{"compound": "ThRh2B2C", "space_group": "I4/mmm", "system": "Ga substituting for B, 1 in 10", "method": "r²SCAN", "substitution energy [eV]": 1.73}
{"compound": "(11-20)-oriented AsAuSr surface", "space_group": "P-6m2", "system": "8.8 Å film", "method": "GGA-PBEsol", "surface energy [J/m²]": 0.85}